[r2SCAN] IrZnIn₂ (P6₃/mmc, No. 194): average interband ε₂ between 800 and 2500 nm = 14
[r²SCAN+rVV10] Nb₂NiS₆ (C2/m, No. 12): average interband ε₂ between 800 and 2500 nm = 4.5
[r2SCAN] CuTi₈N₄ (C2/m, No. 12): average interband ε₂ between 800 and 2500 nm = 36
[r2SCAN] Zr₅NiSn₃ (P6₃/mcm, No. 193): average interband ε₂ between 800 and 2500 nm = 28
[r2SCAN] Ti4Rh3Pd2 (C2/m): average interband ε₂ between 800 and 2500 nm = 47
[r2SCAN] TiPt₂Au (Pmmn, No. 59): average interband ε₂ between 800 and 2500 nm = 29
[r2SCAN] Zr₂Pd₃Au₂ (C2/m, No. 12): average interband ε₂ between 800 and 2500 nm = 23
[r2SCAN] Ta₅CrRu₄ (P4/mmm, No. 123): average interband ε₂ between 800 and 2500 nm = 43
[r2SCAN] NbWB₃ (Cmcm, No. 63): average interband ε₂ between 800 and 2500 nm = 62
[r2SCAN] BaSrCu₂As₄ (Amm2, No. 38): average interband ε₂ between 800 and 2500 nm = 10
[r2SCAN] PdSbS (Pca2₁, No. 29): average interband ε₂ between 800 and 2500 nm = 21
[r2SCAN] Sr2CaAu4Sn3 (P-4m2): average interband ε₂ between 800 and 2500 nm = 25
[r2SCAN] NbRuRhGa (I-4m2): average interband ε₂ between 800 and 2500 nm = 13
[r2SCAN] BaCu3Sb2 (C2/m): average interband ε₂ between 800 and 2500 nm = 17
[r2SCAN] Cr₄MnAl (P4/mmm, No. 123): average interband ε₂ between 800 and 2500 nm = 21
[r2SCAN] Zr₂CuAs (P2₁/m, No. 11): average interband ε₂ between 800 and 2500 nm = 21
[r2SCAN] Hf₂Pd₃Pt (P4mm, No. 99): average interband ε₂ between 800 and 2500 nm = 22
[r2SCAN] LaPtGa₃ (I4̄m2, No. 119): average interband ε₂ between 800 and 2500 nm = 30
[r2SCAN] Sc₄CoAl₃ (P4/mmm, No. 123): average interband ε₂ between 800 and 2500 nm = 23
[r2SCAN] Ba₂Pd₆GaSn (C2/m, No. 12): average interband ε₂ between 800 and 2500 nm = 24
[r2SCAN] TbPdSn (Pnma, No. 62): average interband ε₂ between 800 and 2500 nm = 20
[r2SCAN] ErAuSn (P6₃mc, No. 186): average interband ε₂ between 800 and 2500 nm = 11
[r2SCAN] La₂NiGe₃ (P6/mmm, No. 191): average interband ε₂ between 800 and 2500 nm = 20
[r2SCAN] TiIr₄Zn₃ (I4/mmm, No. 139): average interband ε₂ between 800 and 2500 nm = 16